First-principles data

[HSE06] o-HfO₂ in Pca2₁, pair made of a N-on-O substitution and a Mg-on-Hf substitution, minimum-energy configuration at every charge state (remark: not checked against measurements): relaxation volume (charge state +3, electron reservoir at the VBM) = 7.7 Å³, relaxation volume in charge state +3 with the Fermi level at the conduction band minimum = 11.9 Å³, rate of change of the formation energy with equibiaxial tensile strain in (001), charge +3, Fermi level at the top of the valence band = -114 meV/%, ∂E_form/∂ε for [100] uniaxial loading with free lateral relaxation, tensile strain positive, charge +3, Fermi energy at the VBM = -63 meV/%
[DD-r2SCAN] InGaZnO₄ in P2/m, pair made of the Zn vacancy and a Sn-on-Ga substitution, chemically ordered cations, lowest-energy relaxed structure in each charge state (remark: not checked against measurements): relaxation volume (charge state -1, electron reservoir at the VBM) = 6.4 Å³, relaxation volume in charge state -1 with the Fermi level at the conduction band minimum = 2.7 Å³, rate of change of the formation energy with equibiaxial tensile strain in (001), charge -1, Fermi level at the top of the valence band = -147 meV/%, ∂E_form/∂ε for [100] uniaxial loading with free lateral relaxation, tensile strain positive, charge -1, Fermi energy at the VBM = -45 meV/%
[HSE06] bixbyite Y₂O₃, pair made of an interstitial H atom and the Y vacancy, minimum-energy configuration at every charge state (remark: not checked against measurements): relaxation volume (charge state -2, electron reservoir at the VBM) = 7.4 Å³, relaxation volume in charge state -2 with the Fermi level at the conduction band minimum = -1.9 Å³, lowest (most negative or least positive) strain derivative of the formation energy among defect orientations, (001) biaxial tension, charge state -2, Fermi level at the valence band maximum = -105 meV/%, biaxial strain coefficient of the defect formation energy ((001) plane, tensile positive), highest value over all orientations, charge state -2, Fermi energy at the valence-band edge = -38 meV/%, strain derivative of the defect formation energy for uniaxial stress along [110] (tensile strain positive), charge state -2, E_F at the VBM, minimum over defect orientations = -52 meV/%, formation energy change per unit tensile strain under [110] uniaxial stress, highest value over orientations, q = -2, E_F at the valence band maximum = 21 meV/%
[r2SCAN] ZB InP, interstitial Sn atom, in the most stable geometry along its diffusion pathway (remark: a rival form or path lies close; this method missed its lab check): relaxation volume (charge state +2, electron reservoir at the VBM) = 36.1 Å³, relaxation volume in charge state +2 with the Fermi level at the conduction band minimum = 63.5 Å³